Calculated properties

crystal  space group  system  theory  remark  result
GeWO4  P2_1/c, No. 14  temperature: 300  Boltzmann equation in r2SCAN  -  mean lattice thermal conductivity at 300 K by the Boltzmann equation in r2SCAN 4.71 W/(m K); lattice thermal conductivity in its worst direction at 300 K by the Boltzmann equation in r2SCAN 3.85 W/(m K); ratio of the best direction's lattice thermal conductivity to the worst's at 300 K by the Boltzmann equation in r2SCAN 1.45; mean width of the phonons, as a share of their frequency, at 300 K by the Boltzmann equation in r2SCAN 2.39 %; share of the lattice thermal conductivity that is tunnelling between modes at 300 K by the Boltzmann equation in r2SCAN 6.85 %
TlMgAs  P2_1/m, No. 11  temperature: 300  Boltzmann equation in r2SCAN  -  mean lattice thermal conductivity at 300 K by the Boltzmann equation in r2SCAN 1.16 W/(m K); lattice thermal conductivity in its worst direction at 300 K by the Boltzmann equation in r2SCAN 0.80 W/(m K); ratio of the best direction's lattice thermal conductivity to the worst's at 300 K by the Boltzmann equation in r2SCAN 1.68; mean width of the phonons, as a share of their frequency, at 300 K by the Boltzmann equation in r2SCAN 3.90 %; share of the lattice thermal conductivity that is tunnelling between modes at 300 K by the Boltzmann equation in r2SCAN 8.00 %
GaCoNb4  P4/mcc, No. 124  temperature: 300  Boltzmann equation in r2SCAN  without scattering by electrons; metallic, and in good metals electrons carry most of the heat; the lattice part leaves out scattering by electrons, so may be too high  mean lattice thermal conductivity at 300 K by the Boltzmann equation in r2SCAN 16.00 W/(m K); lattice thermal conductivity in its worst direction at 300 K by the Boltzmann equation in r2SCAN 13.78 W/(m K); ratio of the best direction's lattice thermal conductivity to the worst's at 300 K by the Boltzmann equation in r2SCAN 1.48